Simulation summary

- tetragonal LuPt3Ge in No. 99: MACE-MPA-0 (machine-learned potential) volume 19.0 Å³ per atom